Calculated properties

1. Ba2Mn2As2O (No. 12), V_As[0], cell size N_atoms = 28: HSE06 calculated largest energy gap near the Fermi level 0.617 eV, calculated energy gap between occupied and unoccupied states 0.000 eV
2. K2Na3AuO4 (No. 12), V_K[0], cell size N_atoms = 30: HSE06 calculated largest energy gap near the Fermi level 2.964 eV, calculated energy gap between occupied and unoccupied states 0.037 eV, total spin magnetic moment of the cell 1 Bohr magnetons, largest local magnetic moment (spin contribution) 0.203 Bohr magnetons
3. CuPbF6 (No. 2), Au_Cu, 1-in-4 replacement: r²SCAN+rVV10 calculated largest energy gap near the Fermi level 0.778 eV, calculated energy gap between occupied and unoccupied states 0.778 eV
4. KAuTe2 (No. 127), As_Te, 1-in-16 replacement: DD-RSH-CAM calculated largest energy gap near the Fermi level 0.729 eV, calculated energy gap between occupied and unoccupied states 0.729 eV, total spin magnetic moment of the cell 1 Bohr magnetons, largest local magnetic moment (spin contribution) 0.394 Bohr magnetons
5. Mg2AgO6I (No. 146), V_Ag[0], cell size N_atoms = 40: HSE06 calculated largest energy gap near the Fermi level 2.239 eV, calculated energy gap between occupied and unoccupied states 0.000 eV, total spin magnetic moment of the cell 1 Bohr magnetons, largest local magnetic moment (spin contribution) 0.169 Bohr magnetons
6. FrRbSb3 (Fmmm), neutral Rb-on-Fr antisite, 30-atom cell: HSE06 calculated largest energy gap near the Fermi level 0.551 eV, calculated energy gap between occupied and unoccupied states 0.551 eV
7. Mg3Zn4O7 (No. 5), V_O[0] (site 2 of 4), cell size N_atoms = 28: HSE06 calculated largest energy gap near the Fermi level 3.159 eV, calculated energy gap between occupied and unoccupied states 3.159 eV
8. MgZrTa2O8 (No. 3): DD-r²SCANH calculated largest energy gap near the Fermi level 6.357 eV, calculated energy gap between occupied and unoccupied states 6.357 eV
9. In8Te2Se3S3 (No. 6): DD-r²SCANH calculated largest energy gap near the Fermi level 1.596 eV, calculated energy gap between occupied and unoccupied states 1.596 eV
10. Pb7Se5Te2 (C2/m): HISS calculated largest energy gap near the Fermi level 0.892 eV, calculated energy gap between occupied and unoccupied states 0.892 eV
11. Ca3SiO5 (No. 186), V_Si[0], cell size N_atoms = 36: PBEsol calculated largest energy gap near the Fermi level 2.651 eV, calculated energy gap between occupied and unoccupied states 0.230 eV
12. Zn3SSeTe (Imm2), I substituting for Se, 1 in 5: HSE06 calculated largest energy gap near the Fermi level 1.966 eV, calculated energy gap between occupied and unoccupied states 0.000 eV
13. MgCd4S3Se2 (No. 1), V_Cd[0] (site 3 of 4), cell size N_atoms = 30: HSE06 calculated largest energy gap near the Fermi level 1.371 eV, calculated energy gap between occupied and unoccupied states 0.173 eV, total spin magnetic moment of the cell 2 Bohr magnetons, largest local magnetic moment (spin contribution) 0.498 Bohr magnetons
14. Sc3In3Ga2N8 (C2/m), neutral Ga-on-In antisite (site 2 of 2), 48-atom cell: HSE06 calculated largest energy gap near the Fermi level 2.378 eV, calculated energy gap between occupied and unoccupied states 2.378 eV
15. Mo4S2Se3Te3 (No. 1), Te_S[0] (site 2 of 2), cell size N_atoms = 24: r²SCAN0 calculated largest energy gap near the Fermi level 1.938 eV, calculated energy gap between occupied and unoccupied states 1.938 eV
16. InGa5Al2N8 (No. 21), H_i[0], cell size N_atoms = 32: HSE06 calculated largest energy gap near the Fermi level 2.907 eV, calculated energy gap between occupied and unoccupied states 0.000 eV